amorphous InGaZnO₄ (a-InGaZnO₄), O atom (bonded to 1 Ga and 2 Zn; 2.90 Å from the defect) at an O vacancy holding one H (charge -1; as H on metal; the missing O was bonded to 2 Ga and 1 Zn; nearest metals Zn at 1.6 Å, Ga at 1.8 Å, Ga at 1.9 Å, Zn at 3.2 Å and In at 3.3 Å) by r2SCAN meta-GGA (remark: such values missed their lab check; a learned potential made the glass; it may ionize in a larger cell; metals trap two of the electrons, and in HSE06 such forms are almost never as stable as charge +1) → C_Q(¹⁷O) 3.84 MHz, electric field gradient asymmetry parameter 0.17